Q: What does DFT (PBEsol) give for Ga2AlAsSb2 (P3m1, no. 156) (+2.25% uniaxial strain along [0001], other dimensions held)?
A: The calculated band gap E_g is 0.0 eV.

Q: What does MACE-MPA-0 (machine-learned potential) give for HfZrSb (C2/c)?
A: The bulk modulus B is 118 GPa.